Computed values

compound & space group & system & theory & remark & result \\
\hline
clean TiN(100) & - & reaction MoF6 → MoF5* + F* at a full inhibitor layer of butylphosphonic acid (bound by BuPO3H2 → PC4H10O3* + ½ H2; 5.6 per nm²), 1.78 nm² cell, gas at 10 Pa & transition-state theory on optB88-vdW//r2SCAN+rVV10 & not checked against measurements; from a constrained structure, not a true saddle; its electronic state is in doubt; the adsorbed precursor is ionized, so this holds only at about one per cell; with estimated vibrations & log10 of the rate constant of the reaction from the adsorbed state in s⁻¹ (400 °C) -38.7 \\
dried a-SiO$_2$ with strained, exposed Si sites and 1.4 free OH/nm² & - & reaction SnCl4 → SnCl3* + Cl*, 1.45 nm² cell, gas at 10 Pa & transition-state theory on optB88-vdW//r2SCAN+rVV10 & r2SCAN+rVV10 missed its lab check on sticking probabilities; an unconfirmed saddle; one patch of a glass that a learned potential made; the slab has a lower form; with estimated vibrations & log10 of the rate constant of the reaction from the adsorbed state in s⁻¹ (250 °C) 7.2 \\
alpha-alumina & R$\bar{3}$c & Os$_{Al}$ center, net spin 1 μB at charge -2 and 0 μB at charge -3 & HSE06 & one charge is never the lowest (negative U); the carrier changes its orbital on the way; one vibration describes it poorly; such barriers missed their lab check, and real ones can be far lower & classical capture barrier from the configuration-coordinate curves (electron capture at charge -2) 0.83 eV \\
IGZO & P2/m & Se$_{O}$ center, Ga and Zn ordered in rows, charge +4, on the O site with 1 Ga at 1.94 Å and 3 In at 2.21 to 2.23 Å, atom: Se with 2 O at 1.78 to 1.85 Å, 3 In at 2.52 to 3.09 Å, 1 Ga at 2.77 Å and 1 Zn at 2.83 Å, part of the defect & r2SCAN & - & Bader charge of Se (ground state) 0.89 e \\
Cl-covered RuAl(110) at a coverage of 8.0 Cl atoms/nm², starting from the clean surface & - & reaction Cl(g) → Cl(surface), 1.00 nm² cell & rev-vdW-DF2//r2SCAN+rVV10 & r2SCAN+rVV10 missed its lab check; r2SCAN+rVV10's magnetism here may be an artefact & mean reaction energy (from zero up to this coverage) -3.61 eV \\
AlBrCl_ads → AlBr_ads + Cl_ads on aluminum-terminated Al$_3$Ta(110) & - & - & rev-vdW-DF2 & this method puts whole depositions too far uphill; the surface itself rearranges & reaction energy (each species adsorbed separately) 0.49 eV \\
the reaction MoH2(EtCp)2(g) + 28/3 O3(g) → Mo(s) + 14 CO2(g) + 10 H2(g) & - & - & ωB97M-V with measured sublimation enthalpies & this method missed its lab check & reaction enthalpy at 298 K -75.01 eV \\
zirconium diboride & P6/mmm & Co$_{B}$ center & RPBE on r2SCAN geometries & not checked against measurements; may not be converged with the cell's size & solution energy (against bulk Co and bulk B) 2.81 eV \\
charge-compensated La/Ga co-doped polar orthorhombic ZrO$_2$ (Pca2_1) with La on 3.12% and Ga on 3.12% of cation sites and vacancies on 1.56% of O sites & - & stress-free, one quasi-random Zr30LaGaO63 cell, uniform polarization reversal through the tetragonal structure & r2SCAN+rVV10 & this method missed its lab check; real films switch at far lower fields & intrinsic coercive field from the path's steepest slope (forward) 8.3 MV/cm; intrinsic coercive field from the path's steepest slope (backward) 5.6 MV/cm \\
InP(100)-(2×2), ending in P dimers with one H each & - & surface In atom (bonded to 4 P; 1.6 Å below the surface's top heavy atom; one of 8 alike) & HSE06 ΔSCF on r2SCAN+rVV10 geometries & its lab check passed, but had no case like this & core-level In 3d5/2 binding-energy shift (relative to the substrate's own line) 0.11 eV \\
the reaction Rh(C2H4)Cl2* → RhCl2* + C2H4* on Al/Rh-terminated RhAl(110) & - & - & harmonic transition-state theory on r2SCAN+rVV10//rev-vdW-DF2 & the same calculation in rev-vdW-DF2 missed its lab check on barriers; DFT didn't follow the whole path & log10 of the forward rate constant in s⁻¹ (200 °C) 7.6; log10 of the forward rate constant in s⁻¹ (300 °C) 8.6; log10 of the forward rate constant in s⁻¹ (400 °C) 9.3; log10 of the backward rate constant in s⁻¹ (300 °C, per site at unit coverages) 5.1 \\
c-Si (Fd-3m) containing 1.5×10²¹ N atoms per cm³ on lattice sites (3.12 at.%) & - & periodic array of neutral dopants, at the undoped r2SCAN lattice, site symmetry 3m, no spin-orbit coupling & LAK on r2SCAN geometries & not checked against measurements; another form is close in energy, and other methods may prefer it & computed mean energy of the majority-spin impurity band in the gap (above the valence band edge) 0.17 eV; computed bottom of the majority-spin impurity band in the gap (above the valence band edge) 0.00 eV; computed top of the majority-spin impurity band in the gap (above the valence band edge) 0.30 eV; filling of the majority-spin impurity band in the gap 100 %; share on N of the majority-spin impurity band in the gap 14 %; share on N's neighbors of the majority-spin impurity band in the gap 39 % \\
TiAl & P4/mmm & interstitial O, most stable site, O next to 1 Al and 4 Ti, O taken from O2 gas & r2SCAN & not checked against measurements; run without spin, though r2SCAN would give the crystal moments & solution energy (without zero-point energy) -3.66 eV; solution energy (with zero-point energy) -3.63 eV \\
β-silicon nitride & - & V$_{N}$ center, charge 0, spin 1/2, on the N site with 3 Si at a mean 1.73 Å, about Cs symmetry, nucleus: N with 3 Si at 1.73 to 1.74 Å, 1.74 Å from the atom with the most spin, mean of 2 alike & r2SCAN on HSE06 geometries & - & quadrupole coupling eQVzz/h of ¹⁴N -2.21 MHz; net spin on the atom (in its Voronoi cell) 0.045 electrons \\
germanium & - & Zn$_{Ge}$ center, charge -2, no free-carrier scattering, 1e20 defects/cm³, 300 K, relaxation-time approximation & HSE06 (partly with r2SCAN force constants) + T-matrix and Boltzmann transport & the same calculation in r2SCAN missed its lab check on dopants that give free carriers & phonon frequency (below which 50% of the heat is carried) 1.3 THz; phonon mean free path (below which 50% of the heat is carried) 620 nm \\
non-crystalline HfO$_2$ with 6.7 surface OH groups per square nanometer & - & reaction O-H* + HfCl4 → O-HfCl3* + HCl at a full inhibitor layer of hexanethiol (bound by HexSH + OH* → C6H13S* + H2O; 4.2 per nm²), less one molecule per cell,, 1.19 nm² cell, gas at 10 Pa & transition-state theory on HSE06-D3(BJ)//r2SCAN+rVV10 & not checked against measurements; a higher saddle may lie on the way; an unconfirmed saddle; one patch of a glass that a learned potential made; the separated products may be too high; with estimated vibrations & log10 of the net rate per site in s⁻¹, ignoring competing reactions (150 °C) 3.4; log10 of the net rate per site in s⁻¹, ignoring competing reactions (250 °C) 4.1; log10 of the net rate per site in s⁻¹, ignoring competing reactions (350 °C) 4.1 \\
gas-phase reaction of NbCl$_5$ with CH$_3$CH(CH$_3$)OH to form Nb(CH$_3$CH(CH$_3$)O)Cl$_4$ by proton transfer and HCl elimination & - & - & ωB97X-D3(BJ) & - & activation entropy at 298 K and 1 bar (from separated reactants, singlet path) -177.6 J/(mol K); zero-point contribution to the activation enthalpy (from separated reactants, singlet path) -9.6 kJ/mol \\
β-ditantalum hydride & - & r2SCAN structure, axes a < b < c & HSE06 & - & ballistic conductance per area (across the (111) plane) 0.807 ×10¹⁵ S/m² \\
Nb1 Sn2 & Fddd & r2SCAN structure, axes a < b < c & LAK + Boltzmann transport with a constant mean free path & not checked against measurements & transverse orbital magnetoresistance Δρ/ρ (averaged over three axes, with field times mean free path at 100 T nm) 4.5 %; transverse orbital magnetoresistance Δρ/ρ (averaged over three axes, with field times mean free path at 1000 T nm) 97 %; longitudinal orbital magnetoresistance Δρ/ρ (averaged over three axes, with field times mean free path at 100 T nm) 1.7 %; longitudinal orbital magnetoresistance Δρ/ρ (averaged over three axes, with field times mean free path at 1000 T nm) 25 % \\
clean TiO$_2$ anatase (101) & - & ordered monolayer of the sulfonic acid C6H6O3S (R-SO3H → RSO3* + H*, R = phenyl, H* on a surface anion), 2.58 molecules per nm², 1 per cell & BEEF-vdW on rev-vdW-DF2 geometries & this kind of calculation missed its lab check; such changes were mostly too negative & change in work function on coating (the step in the vacuum level, with no band bending) -1.40 eV \\
the gas-phase dissociation Ga(NEtMe)2⁺ → Ga(NEtMe) + NEtMe⁺ (rearranged) & - & - & ωB97M-V//ωB97X-D3(BJ) & not checked against measurements & dissociation energy at 0 K 0.33 eV \\
layered hexagonal (held flat) Al0.67Sc0.33N with Ca on 4.17% of the cation sites and O on 4.17% of the anion sites & - & stress-free, one quasi-random Al30Sc16Ca2N46O2 cell & r2SCAN+rVV10 & not checked against measurements & lattice constant a 3.447 Å; lattice constant c 4.338 Å \\
layered hexagonal (held flat) AlN with Ca on 8.33% of the cation sites and Si on 8.33% of the cation sites & - & clamped to the wurtzite phase's (0001) plane at -3% biaxial strain, one quasi-random Al40Ca4Si4N48 cell & HSE06 on r2SCAN+rVV10 geometries & this method missed its lab check & computed band gap (counting any defect levels) 3.24 eV \\
Sc at the (11$\bar{2}$1)[1$\bar{1}$00] symmetric tilt grain boundary in hcp Ru & - & substituting for Ru, 1.19 solute atoms per nm² & r2SCAN & - & shortest Sc-Ru distance 2.58 Å; Bader charge of the Sc solute 1.49 e; expansion normal to the boundary, relative to the clean one 0.03 Å \\
In-Ga-Zn oxide (amorphous, 2:2:1 metal atomic ratio) & - & Ga atom (bonded to 4 O at 1.82 to 1.89 Å) (the lower in coupling of 2 such), defect-free, quenched sample 4 & LAK on r2SCAN geometries & such values missed their lab check; a learned potential made the glass & quadrupole coupling C_Q of ⁷¹Ga 9.8 MHz \\
bare W(110) surface & - & full inhibitor layer of diethyl disulfide (bound by Et2S2 → 2 C2H5S*), 1.48 nm² cell, 2.7 molecules per nm² & r2SCAN+rVV10 & this method missed its lab check on layers' densities and losses & mean reaction energy per molecule -5.13 eV; reaction energy of putting back the most weakly held molecule -4.49 eV \\
sinoite (disilicon dinitride oxide) & - & nearest-neighbor B$_{Si}$–H$_{i}$ pair, charge +1, spin 1/2, about C1 symmetry & r2SCAN on HSE06 geometries & - & net spin on all the B atoms -0.01 electrons; net spin on all the H atoms 0.00 electrons; net spin on all the N atoms 0.91 electrons; net spin on all the O atoms 0.11 electrons; net spin on all the Si atoms -0.01 electrons \\
H/Ge(001)-(2×1), H-covered everywhere but the reaction site & - & reaction GeH4(g) → GeH3* + H* (dissociative adsorption; GeH3 goes to the Ge atom and H to the Sn atom) at the two atoms of one dimer (bare Ge and bare Sn), 2.56 nm² cell & HSE06-D3(BJ)//r2SCAN+rVV10 & r2SCAN+rVV10 missed its lab check on barriers; other bonds change too; the product isn't quite the equation's & reverse barrier 0.79 eV \\
CN adspecies on the Si termination of tetragonal WSi$_2$(112) & - & - & rev-vdW-DF2 & - & net Bader charge on the adsorbate -0.85 e; work function change on adsorption (one adsorbate per 1.24 nm²) 0.77 eV; highest harmonic wavenumber of the adsorbate 2163 cm-1 \\
clean CoSi$_2$(111) surface with Si–Co–Si trilayer termination & - & Cl atom (bonded to Si and Co of the surface) of reacted WCl5 (split into Cl2W (on Co and Si), 2 × Cl (on Si) and Cl (on Co and Si)), coverage 0.91 per nm² & RPBE ΔSCF on r2SCAN+rVV10 geometries & not checked against measurements; other products may be lower & core-level Cl 2p3/2 binding-energy shift (relative to Cl bonded to H in gaseous HCl, after adding the adsorbate-free surface's work function) -3.68 eV \\
iron-doped ZrO$_2$, monoclinic P21/c polymorph, 6.25% cation-site substitution, 1.56% of O sites vacant as compensation & - & stress-free, one quasi-random Zr30Fe2O63 cell & r2SCAN+rVV10 & - & mean Bader charge of Fe 1.86 e; mean Bader charge of Zr 2.68 e; mean Bader charge of O -1.34 e \\
Al5 W1 & P6$_3$22 & 0.2 at.% excess W & RPBE + dilute-defect thermodynamics & the same calculation in r2SCAN missed its lab check on diffusion in compounds & effective activation energy at 300 °C of diffusion by the Al vacancy, formation plus migration (along c) 1.71 eV; effective activation energy at 300 °C of diffusion by the Al antisite-vacancy pair, formation plus migration (along c) 10.13 eV; effective activation energy at 300 °C of diffusion by the Al interstitial, formation plus migration (along c) 4.68 eV \\